Within DFT-r2SCAN, ScRhIrZn in Pmmm is found to have a CIE L* of 77, an a* (CIELAB colour) of -2, a color parameter b* of 0.00 and a chroma C* of 2.
Within DFT-r2SCAN, tetragonal Pd₄P in I4₁/a, #88 is found to have a CIE L* of 79, an a* (CIELAB colour) of 6, a color parameter b* of 5 and a chroma C* of 7.